| formula | method | remark | result |
|---|---|---|---|
| gas-phase dissociation AsH2(NEt2) → AsH2 + NEt2 | PBE0-D3(BJ)//ωB97X-D3(BJ) | not checked against measurements | bond dissociation energy at 0 K 2.11 eV |
| dissociative electron attachment to gas-phase Zr(SH) giving SH⁻ and Zr | r²SCAN-D4//ωB97X-D3(BJ) | not checked against measurements; a ground state's spin is unsure; an atom's spin-orbit lowering may be too small; the neutral has a lower form | thermochemical threshold energy at 0 K 1.67 eV |